Simulation summary

α-cristobalite SiO2(101) with 4.9 single silanols per nm², reaction O-SnMe3* + H2O → O-SnMe2(OH)* + CH4 (co-reactant's ligand exchange; following O-H* + SnMe4 → O-SnMe3* + CH4; the grafted Sn is bonded to one O of the surface), 1.63 nm² cell by transition-state theory on HSE06-D3(BJ)//r²SCAN+rVV10 (remark: r2SCAN+rVV10 missed its lab check on barriers) -> log10 of the number of barrier crossings per second per free site from the gas at 1 Torr and 100 °C -10.2, log10 of the number of barrier crossings per second per free site from the gas at 1 Torr and 200 °C -7.6, log10 of the number of barrier crossings per second per free site from the gas at 1 Torr and 300 °C -5.9, log10 of the number of barrier crossings per second per free site from the gas at 1 Torr and 400 °C -4.7, log10 of the rate constant (s⁻¹) for reaction from the adsorbed state at 100 °C -7.7, log10 of the rate constant (s⁻¹) for reaction from the adsorbed state at 200 °C -3.3
germanium (100) surface in the 2×1 reconstruction with one hydrogen atom at each end of every dimer, etch step (*Ge)2(*GeH)Ge• + CF4(g) → (*Ge)2(*GeH)GeF + CF3(g) (the dangling bond taking F from CF4), 1.28 nm² slab model by transition-state theory on HSE06-D3(BJ)//r²SCAN+rVV10 (remark: this method missed its lab check on barriers; semilocal DFT tends to lower or remove radicals' barriers) -> decadic logarithm of the barrier-crossing frequency per vacant site in s⁻¹ from the gas at 1 Torr and 25 °C -23.9, decadic logarithm of the barrier-crossing frequency per vacant site in s⁻¹ from the gas at 1 Torr and 250 °C -12.1, decadic logarithm of the barrier-crossing frequency per vacant site in s⁻¹ from the gas at 1 Torr and 600 °C -5.5, log10 of the rate constant in s⁻¹ for reaction from the adsorbed state at 25 °C -16.1, log10 of the rate constant in s⁻¹ for reaction from the adsorbed state at 250 °C -3.5